DFT results

| Crystal | System | Method | Remark | E_seg at the most stable site vs. the same site type in bulk Al₃Sc (negative if bound) [eV] |
|---|---|---|---|---|
| P substituting for Al at the Σ3 (112)[1-10] symmetric tilt grain boundary in L12 Al3Sc | 0.61 solute atoms per nm² | r2SCAN meta-GGA | not checked against measurements | -1.22 |